Computed values

formula	symmetry	system	theory	result
SnSi6	P2_1/m, No. 11	-	r²SCAN	cohesive energy 4.43 eV/atom
Ti5Ta5N8	P6_3/mmc, No. 194	-	r²SCAN	cohesive energy 7.18 eV/atom; states at Fermi level 0.308 per eV per atom
Be4Si2BPN8	P1	-	r²SCAN	cohesive energy 5.77 eV/atom
Mg3NbO5	P1	no spin	r²SCAN	cohesive energy 5.74 eV/atom